compound	case	theory	remark	Arrhenius activation energy of molecular desorption (250 °C) [eV]	log10 of the prefactor of molecular desorption in s⁻¹ (250 °C)	log10 of the rate constant of molecular desorption in s⁻¹ (150 °C)	log10 of the rate constant of molecular desorption in s⁻¹ (250 °C)
a-HfO2 slab with 6.7 surface OH per nm²	dimethylbis(methylcyclopentadienyl)hafnium adsorbed on a full inhibitor layer of acetylacetone (enol) (bound by Hacac + OH* → C5H7O2* + H2O; 3.3 per nm²), less one molecule per cell,, slab cell with a surface area of 1.19 nm²	transition-state theory on r²SCAN+rVV10	not checked against measurements; one patch of a glass that a learned potential made; with estimated vibrations	0.59	18.4	11.4	12.7